Within SevenNet-0 (machine-learned potential), Mo₄SSe₅Te₂ in P3m1 (ordering with P3m1 symmetry, 15% of pairs unlike) (remark: doubtful: it includes the strain energy of another functional's geometry) is found to have a formation energy of -0.60 eV/atom.

SnZnSeTe in R3m was studied in rev-vdW-DF2, where its formation energy equals -0.32 eV/atom.

Within PET-OMat-S (machine-learned potential), CdAg₂Sn in F4̄3m is found to have a formation energy of 0.07 eV/atom.

CaCu₅ in F4̄3m was studied in MACE-MPA-0 (machine-learned potential), where its formation energy equals -0.05 eV/atom.